Calculated properties

CoRuSi<sub>2</sub> in P4/mmm was studied in PET-OMat-S (machine-learned potential) (remark: without LO-TO splitting), where its highest-frequency Γ mode without LO–TO splitting equals 454 1/cm.
Within PET-MAD-S 1.6 (machine-learned potential), HfMo<sub>2</sub>N<sub>3</sub> in Cm is found to have a minimum optical phonon frequency ω<sub>min</sub> at the Γ point (imaginary modes negative) of 94.46 1/cm.
Within LDA, In<sub>2</sub>AlP<sub>3</sub> in I-4m2 is found to have a C<sub>33</sub> of 105.3 GPa, a C<sub>44</sub> of 49.36 GPa, a ν<sub>VRH</sub> of 0.285, a Vickers hardness H<sub>V</sub> from an empirical formula of 5.690 GPa, a polycrystalline longitudinal sound velocity of 5.499 km s⁻¹ and an isotropic aggregate V<sub>S</sub> of 3.017 km s⁻¹.
B2 YCu (pressure: 4 GPa) was studied in LDA, where its atomic volume equals 18.5 Å^3/atom.
Within PBE, NaScMn4As4 in C2/m is found to have an electronic DOS in a window of about ±0.2 eV centered on the Fermi energy of 0.572 states/eV per atom, a spin polarization P close to the Fermi level of -14.14 % and a largest local magnetic moment (spin contribution) of 1.974 μ_B.
Within optB88-vdW, wurtzite magnesium telluride (+1.5% biaxial strain in (0001), no Poisson relaxation) (remark: without LO-TO splitting) is found to have a highest-frequency Γ mode without LO–TO splitting of 252 1/cm.
HfZrO<sub>4</sub> (hafnium zirconate) in Pc (ε<sub>biax</sub> = -1.6% in the (001) plane) was studied in r2SCAN, where its first-shell O bond distance (max.) equals 2.234 Å and its out-of-plane strain normal to (001) equals 1.085 %.
Within LDA, Ni<sub>2</sub>AuSn in P4/mmm (ε<sub>biax</sub> = +3.6% in the (001) plane) is found to have an atomic volume of 14.1 Å^3/atom.
ReGe<sub>2</sub> in C2/m was studied in PBEsol, where its a-axis lattice constant equals 9.066 Å, its cell length b equals 3.169 Å, its lattice parameter c equals 7.493 Å, its ρ<sub>calc</sub> equals 11.58 g/cm³, its average nearest-neighbor distance ⟨d<sub>NN</sub>⟩ equals 2.533 Å and its interaxial angle β in the conventional cell equals 118.0 degrees.
InAlAsSb in Pmm2 was studied in PBE+D3, where its atomic volume equals 29.2 Å^3/atom.
Within PBEsol, Ga<sub>2</sub>AlNAs<sub>2</sub> in I-4m2 (remark: without LO-TO splitting) is found to have a highest-frequency Γ mode without LO–TO splitting of 456 1/cm.
Within r2SCAN, Ge3SiO8 in R-3 is found to have an atomic volume of 8.3 Å^3/atom.
ScCu2InO4 in C2/m (+3% uniaxial strain along [001]) was studied in PBEsol (remark: doubtful), where its first-shell Cu bond distance (max.) equals 1.823 Å.
A sheet of LiAlI4 was studied in PBE, where its conduction band minimum below the vacuum level equals 4.20 eV.
Within LDA, LaYAl<sub>2</sub>O<sub>6</sub> in I-42m is found to have an electron band mass of 0.62 m_e.
Within PET-OMat-S (machine-learned potential), Ni<sub>2</sub>Mo in P6<sub>3</sub>/mmc is found to have a K<sub>0</sub> of 232 GPa.